Simulation summary

Crystal	System	Method	Remark	Segregation energy ΔE_seg from a bulk Cu substitutional site (negative if bound) [eV]
In-segregated Cu(001)/TiN(001) coincidence interface	substituting for Cu 3.0 Å from the interface plane, one solute atom per 0.83 nm², matched at 13:9 surface cells, rotated by 33.7°, TiN strained by 1.5% and 1.5%	r2SCAN	not checked against measurements; an idealized interface, with no sites tried inside the TiN	-0.35